Computed values

formula, space group, case, functional, result, experiment
Li4NbAg3O8, #12, with the lattice vectors of Li4NbCu3O8, HSE06, theoretical band gap 0.00 eV, -
ordered Ge0.9Sn0.1, #44, -, PET-OMat-S (machine-learned potential), formation energy 0.02 eV per atom, -
ordered Al1.5Ga0.5O3, #148, +1% biaxial strain parallel to (0001), PBEsol, mean electron effective mass 0.37 electron masses, -
high quartz (silica), -, under uniaxial strain of +3% in the [0001] direction, r2SCAN, lattice constant a 4.999 Å; lattice constant c 5.711 Å; density 2.421 g/cm³; mean distance to the nearest neighbour 1.612 Å; shortest distance from Si to its first shell of neighbours 1.612 Å; longest distance from Si to its first shell of neighbours 1.612 Å, "unstrained SiO2 (β-quartz, P6222): a = 5.01, c = 5.47 Å, density = 2.53 g/cm³ (high-temperature phase)"